Calculated properties

r2SCAN run on Ta5W2 (space group R-3m) finished: calculated E_gap = 0.00 eV
HSE06 run on K2CuVSe4 (space group Fddd), (100) surface, 6.9 Å film (remark: doubtful: the run may have ended in a false, metastable or unconverged electronic or spin state) finished: calculated E_gap = 0.28 eV
HSE06 run on (001)-oriented HfNbSn surface (space group I4/mmm), t_film = 15.2 Å finished: calculated E_gap = 0.00 eV
HSE06 run on Al2BInP4 (space group Amm2) finished: calculated E_gap = 1.28 eV
HSE06+D3 run on Se6Sn2Te (space group C2/m), two-dimensional crystal, number of layers: 2 finished: calculated E_gap = 0.93 eV
HISS run on Ge3P2Pd (space group P1) finished: calculated E_gap = 0.00 eV
MS-PBEl run on SSe3V8 (space group I4mm) finished: calculated E_gap = 0.00 eV
r2SCAN run on Mo2WAl (space group P4/mmm) finished: calculated E_gap = 0.00 eV
HSE06 run on Au2SrYZn2 (space group P-3m1) finished: calculated E_gap = 0.00 eV
HISS run on BiPbRu (space group Fdd2) finished: calculated E_gap = 0.00 eV
HSE12s run on MoTa6, (10-11) thin film, film thickness ~8 Å, {653}-oriented with respect to the parent cubic axes finished: calculated E_gap = 0.00 eV
HSE06+D3(BJ) run on Mo4S10W (space group Cm), two-dimensional crystal, 1L finished: calculated E_gap = 2.17 eV [observed: Mo0.8W0.2S2 (alloy): optical gap = 1.82 eV (A exciton emission peak, exfoliated monolayer, photoluminescence)]
rVV10 run on NbS6Sn2 (space group P-31m), two-dimensional crystal, number of layers: 2 finished: calculated E_gap = 0.00 eV
r2SCAN+SOC run on (110)-oriented AgLaZn2 surface (space group Fm-3m), t_film = 9.7 Å finished: calculated E_gap = 0.00 eV
vdW-DF2 run on (0001)-oriented Ca2Mg4Zn surface (space group R-3m), t_film = 22.2 Å finished: calculated E_gap = 0.00 eV
HSEsol run on (010)-oriented CoIn2 surface (space group Fddd), t_film = 4.7 Å finished: calculated E_gap = 0.00 eV